Simulation summary

When bismuth titanium niobate (I4mm, #107) is calculated with r²SCAN shifted to the HSE06 gap with spin–orbit coupling, the refractive index for 589 nm light polarised normal to the c axis is 2.67 and the real part of the refractive index for E ∥ c at 589 nm is 2.51.